Calculated properties

6H-SiC (space group P63mc) (started as P63mc) was studied in DFT-LDA (remark: doubtful: it includes the strain energy of another functional's geometry), where its structural energy difference relative to the R3m form equals -0.69 meV per atom.